Computed values

Crystal  Space group  Case  Functional  Work function Φ [eV]  expt.
RuGe2  C2/m  (111) slab  RPBE  4.5  -
FeDySi  P4/nmm  (001) slab  DFT-r2SCAN  2.5  -
NiGeSb  P21/c  (100) surface, no spin  DFT-r2SCAN  4.7  -
Pt8Hf  I4/mmm  (110) slab  DFT-r2SCAN  5.4  -
SrCu4Sn2  I4/mcm  (110) surface  DFT-PBEsol  2.7  -
Ti2MoIr  Fm-3m  (331) surface  DFT-r2SCAN  4.1  -
PtCaGe  Pnma  (201) slab  DFT-r2SCAN  3.3  -
RuV2  I4/mmm  (211) slab  DFT-r2SCAN  4.0  -
Al6PdSr  P4/mmm  (102) slab  DFT-r2SCAN  4.2  -
ScGeO  P4/nmm  (001) slab  DFT-r2SCAN  5.0  -
SnGaO2  R-3m  (01-18) slab  DFT-r2SCAN  3.7  -
Ti6PtBi  Pm-3  (210) surface  DFT-r2SCAN  3.9  -
Os2CoB2  P4/mbm  (111) slab  DFT-r2SCAN  5.2  -
Ta3HfMg2N6  P63/mcm  (11-22) slab  DFT-r2SCAN  4.1  -
W (tungsten)  Pm-3n  (221) slab  DFT-r2SCAN  4.4  W (phase not stated): work function = 4.3 eV ((221) face, 78 K, field emission)
Bi2Sr  P21/m  (11-2) slab  r2SCAN+rVV10  3.7  -
LaSnH  Cmcm  (130) surface  DFT-r2SCAN  3.6  -
Ti3Ge2  P4/mbm  (100) slab  DFT-PBEsol  3.9  -
RuNb2Ta3  C2/m  (201) slab  DFT-r2SCAN  4.0  -
IrRu7O16  Immm  (010) slab  DFT-r2SCAN  5.7  -
Sc3GeSe2  Immm  (105) surface  DFT-r2SCAN  3.3  -
Y3SiN2  Pmmn  (101) slab  r2SCAN+rVV10  3.2  -
Zn3Pd4Y2  Cmce  (100) slab  DFT-r2SCAN  4.0  -
BiSc2Se  P63/mmc  (11-28) slab  r2SCAN+rVV10  3.5  -
Fe3Al2Si4  Cmcm  (130) surface, no spin  DFT-r2SCAN  4.7  -
CuAl2-type NiZr2  -  (101) slab, treated as non-magnetic  DFT-r2SCAN  3.5  -
Pt5Fe  Cmmm  (131) slab  DFT-r2SCAN  5.4  -
AuGeTe  Pmn21  (010) slab  r2SCAN+D4  4.7  -
Mn3Co4Al  I4/mmm  (104) surface  DFT-r2SCAN  4.3  -
Ta8B11  Cmcm  (111) slab  DFT-r2SCAN  4.3  -
InNi2Ti2  P42/mnm  (100) slab, treated as non-magnetic  DFT-r2SCAN  3.9  -
Bi3SnPd12  P4/mmm  (114) slab  DFT-r2SCAN  4.5  -